Q: What does RPBE on r2SCAN geometries give for dissolved La in ScAl (Pm-3m) (rich limits set by the pure elements or spontaneous vacancies, ignoring other compounds) (remark: the same calculation in r2SCAN missed its lab check; may not be converged with the cell's size; this route is in doubt)?
A: The Q (V_Sc mechanism, equilibrium, Sc-rich, from the most stable site) is 2.43 eV, the activation energy for Al-vacancy-mediated diffusion at equilibrium under Sc-rich conditions, referenced to the most stable site is 2.99 eV, the activation energy for Sc-vacancy-mediated diffusion at equilibrium under Al-rich conditions, referenced to the most stable site is 1.56 eV and the Q (V_Al mechanism, equilibrium, Al-rich, from the most stable site) is 5.58 eV.